DFT results

We ran DFT-r2SCAN on RhPt$_{2}$Ge$_{4}$ (#12) and found that its ε″ (interband, 0.5 eV) is 41, its ε″ (interband, 0.75 eV) is 30, its ε″ (interband, 1 eV) is 26, its ε″ (interband, 1.25 eV) is 32, its ε″ (interband, 1.5 eV) is 28 and its ε″ (interband, 2 eV) is 21. We ran DFT-r2SCAN on Pd$_{4}$Cu$_{2}$Ag (#166) and found that its ε″ (interband, 3 eV) is 10 and its ε″ (interband, 5 eV) is 5.5. We ran DFT-r2SCAN on CaAg$_{3}$In$_{2}$ (#12) and found that its ε″ (interband, 0.5 eV) is 99, its ε″ (interband, 0.75 eV) is 62, its ε″ (interband, 1 eV) is 43, its ε″ (interband, 1.25 eV) is 30, its ε″ (interband, 1.5 eV) is 21 and its ε″ (interband, 2 eV) is 17. When La$_{2}$ScIn$_{3}$ (#123) is calculated with DFT-r2SCAN, the ε″ (interband, 3 eV) is 11 and the ε″ (interband, 5 eV) is 9.1. When BaAsN (C2/m) is calculated with r2SCAN+rVV10, the ε″ (interband, 3 eV) is 3.8 and the ε″ (interband, 5 eV) is 4.4. We ran DFT-r2SCAN on Mg$_{6}$Au$_{10}$Zn (#162) and found that its ε″ (interband, 3 eV) is 4.7 and its ε″ (interband, 5 eV) is 3.6. We ran DFT-r2SCAN on Ba$_{3}$SrPt$_{8}$ (#160) and found that its ε″ (interband, 3 eV) is 8.4 and its ε″ (interband, 5 eV) is 7.6. We ran DFT-r2SCAN on Mg$_{8}$Ir$_{4}$B (#227) and found that its ε″ (interband, 3 eV) is 11 and its ε″ (interband, 5 eV) is 4.7. We ran DFT-r2SCAN on Sr$_{2}$Pt$_{7}$ZnP$_{3}$ (#119) and found that its ε″ (interband, 0.5 eV) is 43, its ε″ (interband, 0.75 eV) is 38, its ε″ (interband, 1 eV) is 47, its ε″ (interband, 1.25 eV) is 42, its ε″ (interband, 1.5 eV) is 33 and its ε″ (interband, 2 eV) is 17. When CuSnP (P-6m2) is calculated with DFT-r2SCAN, the ε″ (interband, 0.5 eV) is 13, the ε″ (interband, 0.75 eV) is 6.9, the ε″ (interband, 1 eV) is 4.2, the ε″ (interband, 1.25 eV) is 4.4, the ε″ (interband, 1.5 eV) is 7.5 and the ε″ (interband, 2 eV) is 52. When La$_{2}$Au$_{6}$Sn (#164) is calculated with DFT-r2SCAN, the ε″ (interband, 3 eV) is 7.7 and the ε″ (interband, 5 eV) is 7.8. When Sr$_{3}$Pd$_{3}$In (#63) is calculated with DFT-r2SCAN, the ε″ (interband, 0.5 eV) is 71, the ε″ (interband, 0.75 eV) is 51, the ε″ (interband, 1 eV) is 28, the ε″ (interband, 1.25 eV) is 19, the ε″ (interband, 1.5 eV) is 14 and the ε″ (interband, 2 eV) is 9.1. When La$_{2}$Ru$_{2}$Zn$_{2}$C (#12) is calculated with DFT-r2SCAN, the ε″ (interband, 3 eV) is 16 and the ε″ (interband, 5 eV) is 6.6. We ran r2SCAN+rVV10 on La8SiTe4S3 (R-3m) and found that its ε″ (interband, 3 eV) is 6.3 and its ε″ (interband, 5 eV) is 8.1. We ran DFT-r2SCAN on YbZn2 (Imma) and found that its ε″ (interband, 3 eV) is 7.2 and its ε″ (interband, 5 eV) is 5.5. We ran DFT-r2SCAN on CaPdAl$_{3}$ (#11) and found that its ε″ (interband, 3 eV) is 11 and its ε″ (interband, 5 eV) is 4.9.